DFT results

According to harmonic transition-state theory on optB88-vdW//rev-vdW-DF2, the reaction Rh(CH2CHCHCH2)(Cp)* → Rh(CH2CHCHCH)(Cp)* + H* on Rh(111) (remark: the same calculation in rev-vdW-DF2 missed its lab check on barriers; DFT didn't follow the whole path) has a lg(k_fwd/s⁻¹) at 200 °C of 6.3, a lg(k_fwd/s⁻¹) at 300 °C of 7.4, a lg(k_fwd/s⁻¹) at 400 °C of 8.1, a log10 of the backward rate constant in site⁻¹ s⁻¹ at 300 °C and unit coverages of 1.5 and a log10 of the reaction probability per gas-surface collision at 300 °C of 0.0.
At the harmonic transition-state theory on rev-vdW-DF2 level, the surface dissociation step CHNCHC* + * → CCHNC* + H* on Co/Si-terminated CoSi(100) (remark: this method missed its lab check on barriers) shows a lg(k_fwd/s⁻¹) at 200 °C of 4.5, a lg(k_fwd/s⁻¹) at 300 °C of 6.2, a lg(k_fwd/s⁻¹) at 400 °C of 7.3 and a log10 of the backward rate constant in site⁻¹ s⁻¹ at 300 °C and unit coverages of 8.8.
According to harmonic transition-state theory on r2SCAN+rVV10//rev-vdW-DF2, the reaction Ru(EtCp)2* + H* → Ru(EtCp)* + EtCpH* on Ru(0001) (EtCpH: 1-ethylcyclopentadiene) (remark: the same calculation in rev-vdW-DF2 missed its lab check on barriers; the path may rise further; only an estimate, as no saddle converged) has a log10 k_fwd (s⁻¹ per site, unit coverages) at 200 °C of -3.0, a log10 k_fwd (s⁻¹ per site, unit coverages) at 300 °C of -0.3, a log10 k_fwd (s⁻¹ per site, unit coverages) at 400 °C of 1.7 and a log10 of the backward rate constant in site⁻¹ s⁻¹ at 300 °C and unit coverages of -14.1.
At the harmonic transition-state theory on r2SCAN+rVV10//rev-vdW-DF2 level, CHCCHCHC* → CCHCHC* + CH* on the Si-terminated C49-TiSi2(021) surface (a < c < b) (remark: the same calculation in rev-vdW-DF2 missed its lab check on barriers; the barrier may be too low, as DFT didn't follow the whole path) shows a lg(k_fwd/s⁻¹) at 200 °C of -3.2, a lg(k_fwd/s⁻¹) at 300 °C of -0.3, a lg(k_fwd/s⁻¹) at 400 °C of 1.8 and a log10 of the backward rate constant in site⁻¹ s⁻¹ at 300 °C and unit coverages of -4.2.
According to harmonic transition-state theory on optB88-vdW//rev-vdW-DF2, the reaction of adsorbed Ti(C2H5)Cl3 with adsorbed H to form adsorbed TiCl3 and adsorbed C2H6 on the Al-terminated (110) facet of Al3Ti (remark: the same calculation in rev-vdW-DF2 missed its lab check on barriers) has a log10 k_fwd (s⁻¹ per site, unit coverages) at 200 °C of 4.8, a log10 k_fwd (s⁻¹ per site, unit coverages) at 300 °C of 6.4, a log10 k_fwd (s⁻¹ per site, unit coverages) at 400 °C of 7.5 and a log10 of the backward rate constant in site⁻¹ s⁻¹ at 300 °C and unit coverages of 2.3.
At the harmonic transition-state theory on RPBE//rev-vdW-DF2 level, the reaction cyclo[CCCHCHCHCH]* → CCHCHCHCHC* on Mo(110) shows a lg(k_fwd/s⁻¹) at 200 °C of -0.1, a lg(k_fwd/s⁻¹) at 300 °C of 2.0, a lg(k_fwd/s⁻¹) at 400 °C of 3.6 and a log10 of the reverse rate constant in s⁻¹ at 300 °C of 1.3.
According to harmonic transition-state theory on r2SCAN+rVV10//rev-vdW-DF2, COOH* dissociation into CO* and OH* on the Al/Ir-terminated IrAl(110) surface (remark: the same calculation in rev-vdW-DF2 missed its lab check on barriers) has a lg(k_fwd/s⁻¹) at 200 °C of 4.5, a lg(k_fwd/s⁻¹) at 300 °C of 6.0, a lg(k_fwd/s⁻¹) at 400 °C of 7.0 and a log10 of the backward rate constant in site⁻¹ s⁻¹ at 300 °C and unit coverages of -3.7.
At the harmonic transition-state theory on optB88-vdW//rev-vdW-DF2 level, the reaction Al(CH3)3* → Al(CH3)2* + CH3* on Al/Ni-terminated NiAl(110) precovered with 7.5 Cl per nm² (0.94 nm² cell) (remark: the same calculation in rev-vdW-DF2 missed its lab check on clean surfaces' barriers) shows a lg(k_fwd/s⁻¹) at 200 °C of 1.9, a lg(k_fwd/s⁻¹) at 300 °C of 3.4, a lg(k_fwd/s⁻¹) at 400 °C of 4.4 and a base-10 logarithm of the reaction probability per incident gas molecule at 300 °C, if not blocked by the layer of -7.4.
At the harmonic transition-state theory on rev-vdW-DF2 level, the elementary step CCO* + * → CO* + C* on Ir(111) (remark: this method missed its lab check on barriers) shows a lg(k_fwd/s⁻¹) at 200 °C of 7.7, a lg(k_fwd/s⁻¹) at 300 °C of 8.6, a lg(k_fwd/s⁻¹) at 400 °C of 9.2 and a log10 of the backward rate constant in site⁻¹ s⁻¹ at 300 °C and unit coverages of 1.9.
At the harmonic transition-state theory on r2SCAN+rVV10//rev-vdW-DF2 level, hydrogen transfer from adsorbed NH2NH to the N-terminated ε-TaN(10-11) surface to form adsorbed NH2N (remark: the same calculation in rev-vdW-DF2 missed its lab check on barriers) shows a lg(k_fwd/s⁻¹) at 200 °C of 5.0, a lg(k_fwd/s⁻¹) at 300 °C of 6.4, a lg(k_fwd/s⁻¹) at 400 °C of 7.4 and a log10 of the backward rate constant in site⁻¹ s⁻¹ at 300 °C and unit coverages of -2.2.
According to harmonic transition-state theory on optB88-vdW//rev-vdW-DF2, the reaction Ti(CH3)2Cp2* → Ti(cyclo[CCHCHCHCH])(CH3)2(Cp)* + H* on Si-terminated TiSi(210) (axes b < c < a) (remark: the same calculation in rev-vdW-DF2 missed its lab check on barriers) has a lg(k_fwd/s⁻¹) at 200 °C of 1.4, a lg(k_fwd/s⁻¹) at 300 °C of 3.4, a lg(k_fwd/s⁻¹) at 400 °C of 4.8, a log10 of the backward rate constant in site⁻¹ s⁻¹ at 300 °C and unit coverages of -0.1 and a log10 of the reaction probability per gas-surface collision at 300 °C of -4.4.
At the harmonic transition-state theory on rev-vdW-DF2 level, the dissociation of adsorbed CH3C(C)OH into adsorbed CH2C(C)OH and H on Cu(111) (remark: this method missed its lab check on barriers) shows a lg(k_fwd/s⁻¹) at 200 °C of -3.7, a lg(k_fwd/s⁻¹) at 300 °C of -0.8, a lg(k_fwd/s⁻¹) at 400 °C of 1.2 and a log10 of the backward rate constant in site⁻¹ s⁻¹ at 300 °C and unit coverages of 7.5.
According to harmonic transition-state theory on rev-vdW-DF2, the reaction TaHF4* → TaF4* + H* on Al-terminated Al3Ta(110) (remark: this method missed its lab check on barriers) has a lg(k_fwd/s⁻¹) at 200 °C of 10.4, a lg(k_fwd/s⁻¹) at 300 °C of 10.9, a lg(k_fwd/s⁻¹) at 400 °C of 11.3 and a log10 of the backward rate constant in site⁻¹ s⁻¹ at 300 °C and unit coverages of 12.4.
According to harmonic transition-state theory on r2SCAN+rVV10//rev-vdW-DF2, the Ti(CH3NCH2)* ⟶ Ti* + CH3NCH2* dissociation on the mixed Si/Ti-terminated (0001) facet of Ti5Si3 (remark: the same calculation in rev-vdW-DF2 missed its lab check on barriers; run without spin, with rev-vdW-DF2's change with spin added) has a lg(k_fwd/s⁻¹) at 200 °C of 5.5, a lg(k_fwd/s⁻¹) at 300 °C of 6.7 and a lg(k_fwd/s⁻¹) at 400 °C of 7.7.
At the harmonic transition-state theory on optB88-vdW//rev-vdW-DF2 level, the reaction SiHI3* → SiI3* + H* on Si-terminated NiSi2(111) (remark: the same calculation in rev-vdW-DF2 missed its lab check on barriers) shows a lg(k_fwd/s⁻¹) at 200 °C of 8.5, a lg(k_fwd/s⁻¹) at 300 °C of 9.3, a lg(k_fwd/s⁻¹) at 400 °C of 9.9, a log10 of the backward rate constant in site⁻¹ s⁻¹ at 300 °C and unit coverages of 0.7 and a log10 of the reaction probability per gas-surface collision at 300 °C of -1.3.
According to harmonic transition-state theory on RPBE//rev-vdW-DF2, Zn(C2H5)* → Zn* + C2H5* on Ni(111) has a lg(k_fwd/s⁻¹) at 200 °C of 0.5, a lg(k_fwd/s⁻¹) at 300 °C of 2.6, a lg(k_fwd/s⁻¹) at 400 °C of 4.0 and a log10 of the backward rate constant in site⁻¹ s⁻¹ at 300 °C and unit coverages of 8.4.
At the harmonic transition-state theory on rev-vdW-DF2 level, the reaction AlH(Cp)* → AlH* + (Cp)* on Al-terminated RuAl(100) (remark: this method missed its lab check on barriers; DFT didn't follow the whole path) shows a lg(k_fwd/s⁻¹) at 200 °C of 9.3, a lg(k_fwd/s⁻¹) at 300 °C of 9.9, a lg(k_fwd/s⁻¹) at 400 °C of 10.3 and a log10 of the backward rate constant in site⁻¹ s⁻¹ at 300 °C and unit coverages of 8.0.
At the harmonic transition-state theory on RPBE//rev-vdW-DF2 level, the elementary step Ti(CH3C(CH2)CH3)Br3* → TiBr3* + CH3C(CH2)CH3* over γ-TiAl(110) with Al termination (remark: may include the slab's own magnetism; the barrier may be far too high, as the path may not begin at the reactant's lowest pose; no saddle, as the path falls straight to the products) shows a lg(k_fwd/s⁻¹) at 200 °C of 13.0, a lg(k_fwd/s⁻¹) at 300 °C of 13.1, a lg(k_fwd/s⁻¹) at 400 °C of 13.1 and a log10 of the backward rate constant in site⁻¹ s⁻¹ at 300 °C and unit coverages of 5.2.
At the harmonic transition-state theory on RPBE//rev-vdW-DF2 level, the CH3NC(CH2)NCH2* → CH3NCCH2* + CH2N* step on Si-terminated RhSi(011), MnP prototype, with b < a < c shows a lg(k_fwd/s⁻¹) at 200 °C of 8.4, a lg(k_fwd/s⁻¹) at 300 °C of 9.5, a lg(k_fwd/s⁻¹) at 400 °C of 10.2 and a log10 of the backward rate constant in site⁻¹ s⁻¹ at 300 °C and unit coverages of 2.9.
At the harmonic transition-state theory on r2SCAN+rVV10//rev-vdW-DF2 level, the surface dissociation step CH3NC(CH3)NCH2* + * → CH3NC(CH3)NCH* + H* on Al/Rh-terminated RhAl(110) (remark: the same calculation in rev-vdW-DF2 missed its lab check on barriers) shows a lg(k_fwd/s⁻¹) at 200 °C of 7.3, a lg(k_fwd/s⁻¹) at 300 °C of 8.4, a lg(k_fwd/s⁻¹) at 400 °C of 9.1, a log10 of the backward rate constant in site⁻¹ s⁻¹ at 300 °C and unit coverages of 7.3 and a log10 of the reaction probability per gas-surface collision at 300 °C of 0.0.
At the harmonic transition-state theory on rev-vdW-DF2 level, the bond scission of adsorbed SiIN(CH3)2 that gives N(CH3)2* and SiI* on the Si-terminated (10-12) surface of TaSi2 (remark: this method missed its lab check on barriers) shows a lg(k_fwd/s⁻¹) at 200 °C of 8.9, a lg(k_fwd/s⁻¹) at 300 °C of 9.7, a lg(k_fwd/s⁻¹) at 400 °C of 10.3 and a log10 of the backward rate constant in site⁻¹ s⁻¹ at 300 °C and unit coverages of 7.8.
According to harmonic transition-state theory on RPBE//rev-vdW-DF2, the reaction tmeda* → CH3N(CH2)CH2CH2N(CH3)CH3* + H* on Si-terminated CoSi2(111) (tmeda: tetramethylethylenediamine) has a lg(k_fwd/s⁻¹) at 200 °C of -0.7, a lg(k_fwd/s⁻¹) at 300 °C of 1.6, a lg(k_fwd/s⁻¹) at 400 °C of 3.2, a log10 of the backward rate constant in site⁻¹ s⁻¹ at 300 °C and unit coverages of 4.6 and a log10 of the reaction probability per gas-surface collision at 300 °C of -19.0.
According to harmonic transition-state theory on rev-vdW-DF2, the splitting of adsorbed CH2CH into adsorbed C2H2 and one hydrogen adatom on the silicon-terminated (10-11) plane of hexagonal MoSi2 (remark: this method missed its lab check on barriers; the saddle has no imaginary mode on a rigid slab; the barrier may be too low, as DFT didn't follow the whole path) has a lg(k_fwd/s⁻¹) at 200 °C of 6.0, a lg(k_fwd/s⁻¹) at 300 °C of 7.2, a lg(k_fwd/s⁻¹) at 400 °C of 8.0 and a log10 of the backward rate constant in site⁻¹ s⁻¹ at 300 °C and unit coverages of 5.1.